CoNi7 (Fm-3m), (110) surface by r2SCAN => surface formation energy 2.5 J m-2
Co7Ge2 (#12) by r2SCAN => modulus of rigidity (G) 57 GPa, Young modulus 156 GPa